DFT results

At the DFT-r2SCAN level, Si substituting for Ge (site 2 of 2) in SrGe3 [I4/mmm] (1 in 24) shows a substitution energy of 0.28 eV.
At the DFT-r2SCAN level, Mn substituting for Mg (Mn_Mg) in magnesium metagermanate ilmenite (1 in every 8 substituted) shows a substitution energy of 2.35 eV.
At the MACE-MPA-0 (machine-learned potential) level, Mn substituting for Ir in EuIrAl4Si2 [P4/mmm] (1 in 4) shows a substitution energy of 2.17 eV.
At the DFT (LDA) level, N substituting for O (N_O) (site 2 of 3) in RbSO2H [#12] (1 in every 16 substituted) (remark: doubtful: it includes the strain energy of another functional's geometry) shows a substitution energy of 4.80 eV.
At the optB88-vdW level, Ir substituting for Fe in FeSn2 [I4/mcm] (1 in 8) (remark: not the ground state; doubtful: it includes the strain energy of another functional's geometry) shows a substitution energy of -0.60 eV.
At the DFT-r2SCAN level, Hg substituting for Cu in K2NaCuF6 [Fm-3m] (1 in 4) (remark: doubtful: it includes the strain energy of another functional's geometry) shows a substitution energy of 3.11 eV.
At the DFT (LDA) level, S substituting for O (S_O) (site 3 of 4) in hexagonal yttrium indium oxide [#185] (1 in every 18 substituted) (remark: doubtful: it includes the strain energy of another functional's geometry) shows a substitution energy of 4.11 eV.
According to DFT-PBEsol, Mg substituting for In (Mg_In) (next to 3 As and 1 P) in CuPt-ordered In2PAs [#160] (1 in every 14 substituted) has a substitution energy of 0.13 eV.